Computed values

Compound, Space group, Case, Functional, Remark, Result
CdPt5Sb, "P4/mmm, no. 123", -, DFT (r2SCAN), -, lowest optical phonon at the zone centre (negative if imaginary) 67.10 cm⁻¹
CsK2Ac3Te6, "C2/m, no. 12", -, DFT (r2SCAN), doubtful, mean electron mass 0.51 m_e
Ba2YAu5S6, "C2/m, no. 12", in the Ba2YAg5S6 lattice, DFT (r2SCAN), without LO-TO splitting, top optical phonon 323 cm-1
FePdPt2, "P4/mmm, no. 123", "+1.5% strain along the [110] axis, no transverse cell relaxation", DFT (r2SCAN), -, "density of states within about 0.2 eV of the Fermi level 0.655 states/eV per atom; mean Fermi velocity 3.909 10⁵ m/s; largest spin moment on one atom 3.585 μB; energy relative to the unstrained cell 3.483 meV/atom; uniaxial stress, positive in tension 4.990 GPa"
MgZn3S4, P-43m, -, DFT (PBEsol), doubtful: two programs disagree under PBEsol, lowest optical phonon at the zone centre (negative if imaginary) 73.61 cm⁻¹
Hf4PtZn, "P4/mmm, no. 123", -, DFT (r2SCAN), -, phonon-limited resistivity at 300 K 41 μΩ cm
CsKNa2Te2, "P4mm, no. 99", "(110)-plane biaxial strain: +2.4%, cell clamped out of plane", hybrid DFT (HSE06), -, lowest optical phonon at the zone centre (negative if imaginary) 44.39 cm⁻¹
CsIrTe2, "R-3m, no. 166", "+2.25% strain along the [0001] axis, no transverse cell relaxation", DFT (PBEsol), -, lowest optical phonon at the zone centre (negative if imaginary) 47.22 cm⁻¹
CaPdAgZn, "R3m, no. 160", -, DFT (PBEsol), -, density of states within about 0.2 eV of the Fermi level 0.388 states/eV per atom; mean Fermi velocity 8.200 10⁵ m/s; shear modulus (Hill average) 25.67 GPa; Young's modulus (Hill average) 66.61 GPa; elastic constant C11 126.9 GPa; elastic constant C12 60.03 GPa
Nb4B2SnTe, "P-6m2, no. 187", uniaxial strain ε = -2.4% along [11-20], DFT (r2SCAN), without LO-TO splitting, top optical phonon 636 cm-1
Zr4N3O, "Cmmm, no. 65", -, hybrid DFT (HSE06), without LO-TO splitting, top optical phonon 636 cm-1
MgLaPd2Ga, "I-4m2, no. 119", -, DFT (r2SCAN), -, energy of formation -0.8 eV/atom
Zn3ScAlS6, "R3m, no. 160", -, HSE06+D3(BJ), -, calculated smallest direct gap 2.250 eV
ZrTi3Si4, Cm, -, DFT (PBEsol), doubtful: it relaxed to a cell whose proportions differ from the given one's by over 8%, volume 15 Å³/atom
stannite Cu2CdSiTe4, I-42m, -, DFT (PBEsol), without LO-TO splitting, top optical phonon 349 cm-1
Ge4S7Te, "R3m, no. 160", -, DFT (PBEsol), -, density 4.429 g/cm³; mean distance to the nearest neighbour 2.438 Å; lattice constant a 7.071 Å; lattice constant c 16.69 Å; mean distance from the Ge site to its first shell of neighbours 2.428 Å
SrTiF5, "C2/c, no. 15", pressure: 6 GPa, DFT (r2SCAN), -, lowest optical phonon at the zone centre (negative if imaginary) 67.93 cm⁻¹
InGa3PSb3, "Cm, no. 8", -, DFT (r2SCAN), -, energy of formation 0.1 eV/atom
YPt5As, P4/mmm, -, DFT (r2SCAN), -, energy of formation -0.8 eV/atom
NaCaLuF6, "P3, no. 143", -, DFT (PBEsol), -, mean electron mass 0.53 m_e
Pb3Si2C3, "Fmm2, no. 42", -, DFT (PBEsol), -, energy of formation 0.8 eV/atom
RbAgTe, "P-6m2, no. 187", -, DFT-LDA, without LO-TO splitting, top optical phonon 154 cm-1
Mg2Cd3Se2Te3, Imm2, -, DFT (PBEsol), -, energy of formation -0.6 eV/atom
TiMo7, "P4/mmm, no. 123", (001) in-plane biaxial strain of -1%, EAM (force field), -, "energy relative to the unstrained cell 4.314 meV/atom; mean in-plane stress, positive in tension -4.404 GPa"